DFT results

We ran transition-state theory on HSE06-D3(BJ)//r2SCAN+rVV10 on the reaction Si2H6(g) → Si2H5* + H* (dissociative adsorption) at the two atoms of one dimer (bare Si and bare Si) on adsorbate-free Si(001)-2×1 with one C atom on the nearest crystallographically similar top site not bonded to the site (in-plane supercell area 2.36 nm²) (remark: r2SCAN+rVV10 missed its lab check on barriers) and found that its log10 k_ads→TS (k in s⁻¹) at 1000 °C is 11.4.
When the reaction pyrrole → C4H4N* + H* (by C-H scission, with the H going to the surface's N) on bare TiN(100) (1.16 nm² cell) is calculated with r2SCAN+rVV10 (remark: not checked against measurements; its electronic state is in doubt), the reaction energy from the separated reactants to the adsorbed products is 0.30 eV.
When Al on Zn's site next to interstitial O in InGaZnO4 (P2/m) (Ga and Zn ordered in rows, charge -1, on the O site with 2 Ga at 1.89 to 1.90 Å and 2 Zn at 1.99 to 2.34 Å, atom: Al with 6 O at 1.76 to 2.27 Å, part of the defect) is calculated with r2SCAN ΔSCF (remark: such values missed their lab check, which had only other elements), the Al 2p binding energy minus that of aluminum substituting for gallium in charge state 0 is -1.18 eV, the initial-state component of the Al 2p XPS chemical shift, referenced to aluminum substituting for gallium in the 0 charge state is -1.19 eV and the final-state relaxation contribution to the Al 2p BE shift (reference: Al on the Ga sublattice at charge 0) is 0.01 eV.
We ran PBEsol + Boltzmann transport with a constant mean free path on RhSn₂ (Cmce) (r2SCAN-relaxed structure, b < c < a) (remark: the same calculation in r2SCAN missed its lab check; so anisotropic that a polycrystal's value can lie far from the mean) and found that its single-band carrier concentration at 295 K from the absolute value of the mean R_H is 1.11 ×10²² cm⁻³ and its Hall mobility at 295 K divided by the mean free path in nm is 2.55 cm2/V·s.
We ran r2SCAN ΔSCF on r2SCAN+rVV10 geometries on a surface Ru atom (bonded to 9 Ru, and to O of the adsorbate; 0.1 Å above the adsorbate-free surface's top heavy atom) beside the adsorbed product of the step MoOCl4 → MoOCl3* + Cl* on bare Ru(0001) (coverage 0.99 per nm²) (remark: its lab check passed, but had no case like this; the product may have lower forms) and found that its Ru 3d5/2 binding energy (referenced to the Fermi level, calibrated to one measured line) is 279.92 eV, its Ru 3d5/2 BE shift from the substrate signal is -0.07 eV, its ΔBE_initial(Ru 3d5/2) vs. substrate peak is -0.02 eV and its ΔBE_final(Ru 3d5/2) vs. substrate peak is -0.05 eV.
We ran r2SCAN on r2SCAN+rVV10 geometries on a surface Hf atom (bonded to 6 O, and to O of the adsorbate; 1.0 Å below the adsorbate-free surface's top heavy atom; one of 2 alike) beside intact adsorbed acetylacetone (enol) on bare monoclinic-phase HfO₂ (1̄11) substrate (adsorbate coverage of 0.76 per nm²) (remark: at best metastable, as a reacted form is lower) and found that its ground-state q_Bader(Hf) is 2.66 e, its Bader charge of Hf with the core hole (hole charge included) is 2.79 e and its range (max − min) of Hf 4f7/2 shifts over like atoms in the initial-state approximation is 0.21 eV.
When the Au_{Si} defect in Si (defect charge of -1) is calculated with DFT (r2SCAN) (remark: such values missed their lab check; the ground state's spin is unsure; one k-point can split like atoms by about 0.3 eV; the frozen core may make Si's shifts 10 to 20% too large), the initial-state Si 2p core-level binding energy shift relative to the pristine crystal for an atom 3.9 Å from the defect center is -0.45 eV and the Si 2p ΔBE (initial state, defective minus perfect crystal, 3-atom average at 4.0 Å from the defect center) is -0.43 eV.
We ran r2SCAN-D4/SMD//B3LYP-D4 with no outer waters on the aqueous conversion of [Ta(H3SiO4)2(OH)3(H2O)] (distorted octahedral, singlet, ligand bound by 2 O, protonated at O ×6) to [Ta(H3SiO4)2(OH)3] (trigonal bipyramidal, singlet, ligand bound by 2 O, protonated at O ×6) (balanced by liquid water; ligand, in any protonation state: silicate) (remark: not checked against measurements) and found that its ΔG° at 25 °C is 25.1 kJ mol⁻¹.
When a nearest-neighbor Ge_{Si}–As_{Si} pair in α-quartz SiO₂ (q = 0, S = 1/2, approximately C1 symmetry) is calculated with hybrid DFT (HSE06) (remark: this charge is never the stable one), the total spin-up minus spin-down population of the As atoms is 0.36 electrons, the total spin-up minus spin-down population of the Ge atoms is 0.00 electrons, the total spin-up minus spin-down population of the O atoms is 0.63 electrons and the total spin-up minus spin-down population of the Si atoms is 0.01 electrons.
When aqueous [SnCl2(OH)2(H2O)2] (octahedral, singlet) is calculated with ωB97M-V/SMD//B3LYP-D4 with no outer waters, the WBI_min(Sn–Cl) is 0.67, the maximum Sn–Cl Wiberg bond index is 0.68, the minimum tin–hydroxide Wiberg bond index is 0.60, the WBI_max(Sn–OH) is 0.62, the lowest Sn–O(H2O) WBI is 0.27 and the WBI_max(Sn–OH₂) is 0.28.
When the etch reaction YF3(s) + HNMe2(g) → YF2(NMe2)(g) + HF(g) of YF₃(s) (Pnma) is calculated with r2SCAN+rVV10, the energy change of the overall reaction per etched atom is 6.20 eV.
We ran hybrid DFT (HSE06) on the C_{N} defect in sinoite (Si₂ON₂) (remark: not checked against measurements) and found that its ZPL energy for electron capture by the 0 charge state is 3.92 eV, its Franck–Condon shift for electron capture at charge 0 is 1.03 eV, its avg. phonon energy (e⁻ capture at q = 0) is 99 meV, its lower bound on the Huang–Rhys factor S for electron capture in charge state 0 is 10.4, its classical ΔE_b for nonradiative electron capture at charge 0 is 2.02 eV and its emission maximum assuming radiative electron capture by a center of charge 0 is 2.89 eV.
When interstitial oxygen in an amorphous HfO₂ stack between TaN(001) electrodes (2.1 Å from the outermost atomic plane of the electrode at interface 1, 8.0×10¹³ cm⁻²) is calculated with LAK (remark: one site in one model; not checked against measurements), the E_form (E_F = electrode Fermi level, μ referenced to molecular O₂) is -5.27 eV.
When an O atom (bonded to 3 Ga at 1.84 to 1.95 Å) in amorphous multicomponent oxide with In, Ga and Zn cations in a mole ratio of 2:3:1 (pristine structure from quench run 2) is calculated with LAK on r2SCAN geometries (remark: such values missed their lab check; a learned potential made the glass), the ¹⁷O QCC (C_Q) is 5.71 MHz.
We ran r2SCAN+rVV10 on an antiparallel bilayer of SnS2 midway between AbC AcB and AbC BaC stacking (at -2% biaxial strain, sites lettered from the bottom, anions in capitals) (remark: not checked against measurements) and found that its E_tot − E_tot(AbC AcB stacking) is 14.45 meV per unit cell and its spacing of the atomic planes bounding the van der Waals gap is 3.219 Å.
When a C atom (in CH3Al; bonded to 3 H and Al) of reacted AlMe3 (split into CH3Al (on O) and 2 × CH3 (on Al)) on Al₂O₃(0001) (α phase, clean surface) (adsorbate coverage of 0.73 per nm²) is calculated with PBEsol ΔSCF on r2SCAN+rVV10 geometries (remark: its lab check passed, but had no case like this; other products may be lower), the C 1s BE (vs. E_vac of the adsorbate-free surface, one-point calibration to experiment) is 288.28 eV.
When the reaction N-H* + Ru(cymene)(chd) → N-Ru(cymene)(chd·H)* (Ru(cymene)(chd) = (1,3-cyclohexadiene)(p-cymene)ruthenium) at a full inhibitor layer of acetic acid (bound by AcOH + NH2* → C2H3O2* + NH3; 4.3 per nm²), less one molecule per cell, on amorphous Si₃N₄ with 4.3×10¹⁴ cm⁻² NH₂ and 4.3×10¹⁴ cm⁻² NH (in-plane cell area 1.16 nm²) is calculated with rev-vdW-DF2//r2SCAN+rVV10 (remark: not checked against measurements; a spectator ligand has slipped on or left its metal; an unconfirmed saddle; its edge-sharing tetrahedra may be unusually reactive; one patch of a glass that a learned potential made; the slab has a lower form), the energy of the transition state with respect to the separated reactants is 1.45 eV, the barrier height measured from the adsorbed state is 2.33 eV and the E_TS(inhibited) − E_TS(uninhibited), each at its best site is 0.76 eV.
When the reaction Rh(acac)(cod)* → Rh(CH3C(O)CHC(CH2)O)(cod)* + H* on Rh(211) (acac: acetylacetonate, cod: 1,5-cyclooctadiene) is calculated with RPBE//rev-vdW-DF2 (remark: this method puts whole depositions too far uphill), the energy of reaction with all species adsorbed separately is -0.58 eV.
When Ca₂Pt₂Cd (Immm) (r2SCAN-relaxed structure, a < b < c) is calculated with r2SCAN + Boltzmann transport with a constant mean free path (remark: this method missed its lab check), the single-band carrier concentration at 295 K from the absolute value of the mean R_H is 4.34 ×10²² cm⁻³ and the Hall mobility at 295 K divided by the mean free path in nm is 0.985 cm2/V·s.
We ran r2SCAN+rVV10 on a 2-atom Ir cluster on W(110), with half a layer of O in threefold hollows (2×1) (lowest form found, including any reaction with the surface) (remark: this method missed its lab check; it reacts with the surface, and a lower structure may well be missing) and found that its cluster binding energy per atom vs. separated adatoms on the surface (positive = bound) is 0.02 eV, its ΔE per atom relative to bulk metal is 1.34 eV and its binding energy per atom relative to free atoms (positive = bound) is 6.23 eV.
When the gas-phase dissociation HfF3Cl → HfF3 + Cl is calculated with r2SCAN-D4//ωB97X-D3(BJ) (remark: not checked against measurements), the BDE at 0 K is 5.31 eV.
When an O atom (bonded to 2 In and 1 Ga at 1.91 to 2.10 Å) in amorphous multicomponent oxide with In, Ga and Zn cations in a mole ratio of 2:2:1 (pristine structure from quench run 7) is calculated with DFT (r2SCAN) (remark: such values missed their lab check; a learned potential made the glass), the ¹⁷O QCC (C_Q) is 5.05 MHz and the EFG tensor asymmetry is 0.69.
When the aqueous cleavage of the Ge-H bond of Ge(GeH3)2F-H (a cluster model of germanium) by HF2⁻ (3 further explicit waters, etchant at 1 mol/L, an alternative to the lowest path found, direct path with no adduct) is calculated with ωB97M-V/SMD//B3LYP-D4 (remark: this method missed its lab check; ωB97M-V's barriers for Ge and SiGe are far above those from measured etch rates), the effective activation Gibbs energy at 25 °C (maximum rise above the lowest preceding minimum, reactants included) is 120.0 kJ mol⁻¹.
We ran a mean-field microkinetic model on rev-vdW-DF2 (worse than guessing on published processes) on the MoO₂Br₂/NH₃ thermal ALD process for Mo on Mo(321) (doses: 10 Pa for 2 s then 100 Pa for 10 s, with 5 s purges) (remark: this model missed its lab check; every site acts as a step edge in the model; saturation is unsure, as dense layers rebuild the surface; no growth of Mo, with solid MoO2 favoured; that may be false, as this functional puts deposition too far uphill) and found that its net Mo deposition per ALD cycle at 300 °C is 0.00 atoms/nm² and its net Mo deposition per ALD cycle at 400 °C is 0.00 atoms/nm².
We ran r2SCAN+rVV10 on an unsupported 6-cation-layer slab model of the brookite TiO₂ (100) surface (1 O removed from each face of the 28 Å² slab cell with 2 Cl added for each one, indexed using cell edges of 9.2, 5.4 and 5.1 Å) (remark: not checked against measurements) and found that its cation interlayer relaxation Δd_1,2 vs. bulk (counted from the surface inward, top and bottom averaged) is -1.3 %, its cation interlayer relaxation Δd_2,3 vs. bulk (counted from the surface inward, top and bottom averaged) is 0.1 % and its cation interlayer relaxation Δd_3,4 vs. bulk (counted from the surface inward, top and bottom averaged) is -0.2 %.
We ran B3LYP-D4/C-PCM with 12 explicit outer waters on the aqueous [VOF₅]²⁻ ion (octahedral, spin multiplicity 1) and found that its mean distance from vanadium to the coordinated fluorine atoms is 1.904 Å, its average V=O bond length is 1.575 Å, its number of solute–H···OH₂ hydrogen bonds to the outer waters is 0.00 and its number of solute–outer water hydrogen bonds with the solute as acceptor is 7.
When an O atom (bonded to 4 In at 2.12 to 2.26 Å) in amorphous In2O3 (defect-free, quenched sample 1) is calculated with LAK on r2SCAN geometries (remark: such values missed their lab check; a learned potential made the glass), the ¹⁷O QCC (C_Q) is 3.74 MHz.
When Ge(OMe)4 adsorbed on bare Cu(111) (coverage 1.14 per nm², reacted: split into GeC3H9O3 (on Cu) and CH3O (on Cu), 1 Ge-O bond opened) is calculated with rev-vdW-DF2 (remark: the same calculation in r2SCAN+rVV10 missed its lab check; other products may be lower), the reactive adsorption energy from the gas (negative if exothermic) is -1.63 eV.
We ran r2SCAN+rVV10//rev-vdW-DF2 on WOI₃ on Si-terminated tetragonal WSi₂(112) (remark: the same calculation in rev-vdW-DF2 missed its lab check; the surface itself rearranges; some starts fell apart, so it may be short-lived) and found that its adsorption energy, with more negative values meaning stronger binding is -4.09 eV and its formation energy relative to W(s), HI(g), H₂O(g) and H₂(g) is -4.52 eV.
When one H2 molecule in organosilicate glass (SiCOH) with 25% of its bridges as Si-CH₂-Si (Si₃₂C₁₆O₄₈H₃₂ model) is calculated with rev-vdW-DF2 on r2SCAN+rVV10 geometries (remark: not checked against measurements; the glass is a bond-switching model; in some cells the top is approximate, as no saddle converged), the 5-cell median of the bottleneck energy on the easiest permeation path through the glass, relative to the permeant in vacuum is 0.30 eV and the median migration energy E_m of 5 model cells (deepest site to the peak of the lowest-barrier path across the glass) is 0.44 eV.
When the aqueous [ZrF₂(OH)₃(H₂O)]⁻ ion (octahedral, spin multiplicity 1) is calculated with ωB97M-V/SMD//B3LYP-D4 with no outer waters, the HOMO eigenvalue is -10.518 eV, the ε_LUMO (orbital may be diffuse) is 0.671 eV, the solvation energy ΔE_solv in implicit solvent is -346.4 kJ mol⁻¹ and the dipole moment about the center of mass is 8.32 D.
When the reaction Pt(acac)2* → Pt(CH3C(O)CHC(CH2)O)(acac)* + H* on Si-terminated PtSi(011) (axes b < a < c) (acac: acetylacetonate) is calculated with r2SCAN+rVV10//rev-vdW-DF2 (remark: this method puts whole depositions too far uphill), the energy of reaction with all species adsorbed separately is -3.15 eV.